Calculated properties

monoclinic Lu8Y7FeO32 (space group Cm), plane: (2 0 -1); r2SCAN; bandgap shift for +1% in-plane strain: -20 meV